Simulation summary

monoclinic Ag9Zr (C2/m)
functional: r2SCAN
colour CIELAB (L*): 84
colour CIELAB (a*): 0.00
colour CIELAB (b*): -2
colour CIELAB (C*): 2

C12H15ClN2OS (P-1)
functional: r²SCAN+rVV10 shifted to the HSE06 gap
onset of direct absorption at 1 per μm: 4.92 eV
theoretical onset above band gap: 0.01 eV
onset of direct absorption at 10 per μm: 4.94 eV
direct absorption at 589 nm: 0.00 per μm
efficiency of an ideal solar cell 0.5 μm thick by direct absorption: 0.0 %

ScMg2Rh3 (P-3m1)
functional: r2SCAN
permittivity at 633 nm (ε1): -3.8
permittivity at 633 nm (ε2): 16

trigonal B2Ga2K2O7 (P321)
functional: r2SCAN
energy above hull: 0.0 meV/atom
cohesive energy: 5.38 eV/atom
density: 3.16 g/cm³

monoclinic In2Pd4Sr3 (C2/m)
functional: r2SCAN
electrons per atom (filled shells, Pd 4d): 9.5
band centre from the Fermi level (filled shells, Pd 4d): -2.84 eV
electrons per atom (filled shells, In 5s): 1.4
band centre from the Fermi level (filled shells, In 5s): -5.72 eV
electrons per atom (filled shells, In 5p): 2.4
band centre from the Fermi level (filled shells, In 5p): -2.31 eV

YSc2Te4 (C2/m)
functional: r²SCAN+rVV10
interband ε2 (3 eV): 6.9
interband ε2 (5 eV): 7.4

Rb3Ce2PuS6 (C2/m)
functional: r²SCAN+rVV10 shifted to the HSE06 gap
refractive index at 589 nm (nearly perpendicular to the ab plane): 1.98
refractive index at 589 nm (at 3° from a): 2.12
refractive index at 589 nm (along b): 2.14

tetragonal CuS2Y (P-42_1m)
functional: r²SCAN + SOC
valence spin splitting: 0.00 meV
conduction spin splitting: 0.00 meV